Calculated properties

Compound, Symmetry, Case, Method, Result
tetragonal Sr2Pd4AuBi3, P-4m2, gold-197 Mössbauer spectra, r2SCAN+rVV10, quadrupole splitting (Au) 1.30 mm/s; field gradient Vzz (Au) 12.3 ×10²¹ V/m²; field gradient's asymmetry (Au) 0.00
orthorhombic AgPtAuO4, Imma, gold-197 Mössbauer spectra, r2SCAN, quadrupole splitting (Au) -1.96 mm/s; field gradient Vzz (Au) -16.1 ×10²¹ V/m²; field gradient's asymmetry (Au) 0.96
La2Pt4AuP3, P-4m2, 197Au Mössbauer spectrum, r2SCAN, quadrupole splitting (Au) 0.81 mm/s; field gradient Vzz (Au) 7.60 ×10²¹ V/m²; field gradient's asymmetry (Au) 0.00
tetragonal Mg2Ir2In, P4/mbm, iridium-193 Mössbauer spectra, r2SCAN, quadrupole splitting (Ir) 1.48 mm/s; field gradient Vzz (Ir) 9.58 ×10²¹ V/m²; field gradient's asymmetry (Ir) 0.02
Ni2IrPdSi2, P4mm, 193Ir Mössbauer spectrum, r2SCAN, quadrupole splitting (Ir) -2.42 mm/s; field gradient Vzz (Ir) -15.7 ×10²¹ V/m²; field gradient's asymmetry (Ir) 0.00
trigonal LaNiIrO6, P312, iridium-193 Mössbauer spectra, r2SCAN, quadrupole splitting (Ir) -1.29 mm/s; field gradient Vzz (Ir) -7.85 ×10²¹ V/m²; field gradient's asymmetry (Ir) 0.65
orthorhombic NpRhIr2B2, Cmmm, iridium-193 Mössbauer spectra, r2SCAN, quadrupole splitting (Ir) 1.96 mm/s; field gradient Vzz (Ir) 11.4 ×10²¹ V/m²; field gradient's asymmetry (Ir) 0.86
orthorhombic Sr3Au2Zn9, Immm, gold-197 Mössbauer spectra, r2SCAN, quadrupole splitting (Au) 2.94 mm/s; field gradient Vzz (Au) 26.5 ×10²¹ V/m²; field gradient's asymmetry (Au) 0.53
tetragonal Mg2AgAu4Zn, P4/mmm, gold-197 Mössbauer spectra, r2SCAN, quadrupole splitting (Au) 0.43 mm/s; field gradient Vzz (Au) 3.80 ×10²¹ V/m²; field gradient's asymmetry (Au) 0.63
tetragonal NiRh9Ir2, P4/mmm, iridium-193 Mössbauer spectra, r2SCAN, quadrupole splitting (Ir) -0.11 mm/s
PdPtAuZn, P4mm, 197Au Mössbauer spectrum, r2SCAN, quadrupole splitting (Au) -0.11 mm/s; field gradient Vzz (Au) -1.06 ×10²¹ V/m²; field gradient's asymmetry (Au) 0.00
tetragonal Ti2Ir2Sn, P4/mbm, iridium-193 Mössbauer spectra, r2SCAN, quadrupole splitting (Ir) -1.79 mm/s; field gradient Vzz (Ir) -10.8 ×10²¹ V/m²; field gradient's asymmetry (Ir) 0.65